First-principles data

| crystal | system | functional | remark | core-level Hf 4f7/2 binding energy (from the vacuum level of the adsorbate-free surface, calibrated to one measured line) [eV] |
|---|---|---|---|---|
| clean m-HfO2(-111) | surface Hf atom (bonded to 6 O, and to Br of the adsorbate; 1.3 Å below the adsorbate-free surface's top heavy atom; one of 2 alike) beside reacted Br2 (split into Br (on Hf) and Br (on O)), θ = 0.76 nm⁻² | r²SCAN ΔSCF on r²SCAN+rVV10 geometries | its lab check passed, but had no case like this; its calibration, in a metal, may not carry over; other products may be lower; less sure for a transition metal in a compound | 21.67 |